Q: What does PET-OMat-S (machine-learned potential) give for intermetallic Co6Pd (C2/m, monoclinic)?
A: The lowest zone-centre optic mode frequency (negative when imaginary) is 117.9 cm^-1.

Q: What does MACE-MPA-0 (machine-learned potential) give for intermetallic PtCdPb (F-43m, cubic)?
A: The lowest zone-centre optic mode frequency (negative when imaginary) is 92.47 cm^-1.

Q: What does PET-OMAD-S (machine-learned potential) give for MgCdZn2S4 (R3m)?
A: The lowest zone-centre optic mode frequency (negative when imaginary) is 42.16 cm^-1.

Task: estimate the PET-MAD-S 1.6+D3(BJ) (machine-learned potential) result for TiMo3S6Se2 (Cm).
Answer: lowest zone-centre optic mode frequency (negative when imaginary) 122.4 cm^-1

Q: What does PET-OMAD-S (machine-learned potential) give for In2PSb (R-3m)?
A: The lowest zone-centre optic mode frequency (negative when imaginary) is 71.93 cm^-1.

Q: What does Stillinger-Weber (force field) give for HgZnSeTe (R3m, rhombohedral)?
A: The lowest zone-centre optic mode frequency (negative when imaginary) is 56.52 cm^-1.

Task: estimate the PBE result for HfTa2C3 (hafnium tantalum carbide) (P-3m1, trigonal).
Answer: lowest zone-centre optic mode frequency (negative when imaginary) 103.9 cm^-1

Task: estimate the Stillinger-Weber (force field) result for HgZn2SeTe2 (P3m1, trigonal).
Answer: lowest zone-centre optic mode frequency (negative when imaginary) 41.12 cm^-1